DFT results

Q: What does r2SCAN + a Boltzmann size-effect model give for LaCu2Si2 in I4/mmm ((111) top surface, current in that plane and perpendicular to [1-10], single crystal with fully diffuse surfaces) (remark: not checked against measurements; its bulk resistivity comes from a calculation that missed its lab check)?
A: The film resistivity ρ at t = 5 nm, T = 295 K is 24.3 μΩ cm, the film resistivity ρ at t = 10 nm, T = 295 K is 18.6 μΩ cm and the film resistivity ρ at t = 20 nm, T = 295 K is 15.4 μΩ cm.

Task: estimate the r2SCAN + a Boltzmann size-effect model result for Pd3Be in Cmcm ((001) top surface, current in that plane and perpendicular to [100], single crystal with fully diffuse surfaces) (remark: not checked against measurements; its bulk resistivity comes from a calculation that missed its lab check).
Answer: film resistivity ρ at t = 5 nm, T = 295 K 19.7 μΩ cm, film resistivity ρ at t = 10 nm, T = 295 K 12.8 μΩ cm and film resistivity ρ at t = 20 nm, T = 295 K 9.06 μΩ cm

Q: What does r2SCAN + SOC + a Boltzmann size-effect model give for Nb3B4 in Immm (averaged over orientations, single crystal with fully diffuse surfaces) (remark: not checked against measurements; its bulk resistivity comes from a calculation that missed its lab check)?
A: The film resistivity ρ at t = 5 nm, T = 295 K is 20.1 μΩ cm, the film resistivity ρ at t = 10 nm, T = 295 K is 15.2 μΩ cm, the film resistivity ρ at t = 20 nm, T = 295 K is 12.5 μΩ cm and the film resistivity ρ at t = 50 nm, T = 295 K is 10.9 μΩ cm.

Task: estimate the r2SCAN + a Boltzmann size-effect model result for Lu₂Ni₂In in Cmmm, #65 (top-surface normal (001), J in the surface plane, J ⊥ [100], single crystal, p = 0, b > a setting) (remark: not checked against measurements; its bulk resistivity comes from a calculation that missed its lab check).
Answer: film resistivity ρ at t = 5 nm, T = 295 K 48.8 μΩ cm, film resistivity ρ at t = 10 nm, T = 295 K 42.5 μΩ cm and film resistivity ρ at t = 20 nm, T = 295 K 38.7 μΩ cm

Task: estimate the r2SCAN + a Boltzmann size-effect model result for HfAu₃ in Pmmn, #59 (top-surface normal (010), J in the surface plane, J ⊥ [100], single crystal, p = 0, b > a setting) (remark: not checked against measurements; its bulk resistivity comes from a calculation that missed its lab check).
Answer: film resistivity ρ at t = 5 nm, T = 295 K 58.4 μΩ cm, film resistivity ρ at t = 10 nm, T = 295 K 46.2 μΩ cm and film resistivity ρ at t = 20 nm, T = 295 K 39.9 μΩ cm

Q: What does r2SCAN + SOC + a Boltzmann size-effect model give for delafossite platinum cobaltate (orientation-averaged, single crystal, diffuse surface scattering (p = 0)) (remark: not checked against measurements; its bulk resistivity comes from a calculation that missed its lab check)?
A: The film resistivity ρ at t = 5 nm, T = 295 K is 18900 μΩ cm, the film resistivity ρ at t = 10 nm, T = 295 K is 10700 μΩ cm, the film resistivity ρ at t = 20 nm, T = 295 K is 6440 μΩ cm and the film resistivity ρ at t = 50 nm, T = 295 K is 3700 μΩ cm.